TbWC2 (Pnma) by r²SCAN => ratio of the second-greatest to the greatest of the three principal plasma energies 0.88, share of sunlight that a flat surface absorbs 50 %, transmittance of daylight through a film 200 nm thick 0.00 %, plasmonic quality −ε1/ε2 at 555 nm 0.00, reflectance at 555 nm 46 %, contrast of the reflectance between polarisations at 555 nm 5 points
Y2Pt2O7 (Fd-3m), gap: HSE06, wavelength: 275, thickness: 500 by r²SCAN with independent particles and HSE06's gap => spread of the onset of absorption between polarisations 0.00 eV, absorption coefficient at 275 nm 7.02 per μm, limiting solar efficiency of a film 500 nm thick 0.4 %, electronic permittivity by independent particles 5.47, Abbe number 21.2
SnMo2O8 (P2/c), temperature: 300, mass of: Mo, mass: 183.8 by Boltzmann equation in the hybrid HSE06, with Mo's mass set to 183.8 => share of the lattice thermal conductivity that is tunnelling between modes at 300 K by the Boltzmann equation in HSE06, with one element's mass changed 5.53 %, share of the heat-carrying phonons' scattering that is by four-phonon collisions at 300 K by the Boltzmann equation in HSE06, with one element's mass changed 5.7 %, free path beyond which half of the heat is carried at 300 K by the Boltzmann equation in HSE06, with one element's mass changed 60.1 nm, lattice thermal conductivity along a at 300 K by the Boltzmann equation in HSE06, with one element's mass changed 6.15 W/(m K), lattice thermal conductivity along b at 300 K by the Boltzmann equation in HSE06, with one element's mass changed 5.00 W/(m K), lattice thermal conductivity along c at 300 K by the Boltzmann equation in HSE06, with one element's mass changed 6.86 W/(m K)
skutterudite Sn3Ir2Te3 (R-3) by r²SCAN => density 8.97 g/cm³, energy above competing phases -87 meV/atom, cohesive energy 4.31 eV/atom
Ti3Mo13 (C2/m) by r²SCAN+rVV10 => ratio of the second-greatest to the greatest of the three principal plasma energies 0.91, share of sunlight that a flat surface absorbs 33 %, transmittance of daylight through a film 10 nm thick 14 %, plasmonic quality −ε1/ε2 at 633 nm 0.06, reflectance at 633 nm 61 %, contrast of the reflectance between polarisations at 633 nm 2 points
BaMn2O(AsO4)2 (C2) by Boltzmann equation in r²SCAN+U => share of the lattice thermal conductivity that is tunnelling between modes at 300 K by the Boltzmann equation in r2SCAN+U 7.19 %, mean width of the phonons, as a share of their frequency, at 300 K by the Boltzmann equation in r2SCAN+U 1.95 %
Pb2UO2(PO4)2 (P-1), (010) surface by r²SCAN => surface energy 0.35 J/m²
Ce2Ir3Al9 (Cmcm) by r²SCAN => shear modulus 92 GPa, Young's modulus 223 GPa
Y3PtAl3Ge2 (P-62m) by phonons alone in r²SCAN, at 300 K => mean free path of electrons at 300 K in r2SCAN 3.9 nm
ZrNb5C4 (C2/m), (100) facet by r²SCAN => work function 4.18 eV
Ag2HgSiTe3Se (Cm) by HSE => calculated band gap 0.93 eV
K2Cu3Ge5O14 (P-1) by r²SCAN+U => free path beyond which half of the heat is carried at 300 K by the Boltzmann equation in r2SCAN+U 19.2 nm, share of the heat-carrying phonons' scattering that is by four-phonon collisions at 300 K by the Boltzmann equation in r2SCAN+U 17.0 %